First-principles data

Within DFT-r2SCAN, Mg_Zr in monoclinic zirconium dioxide (charge state -2) is found to have a mean Bader charge per atom for 3 Zr atoms lying 3.4 Å from the defect center of 2.65 e, a mean Bader charge per atom for 2 Zr atoms lying 3.5 Å from the defect center of 2.66 e, a Bader charge of one Zr atom 3.6 Å from the defect center of 2.65 e, a Bader charge of one O atom 3.7 Å from the defect center of -1.30 e and a Bader charge of one Zr atom 3.8 Å from the defect center of 2.63 e.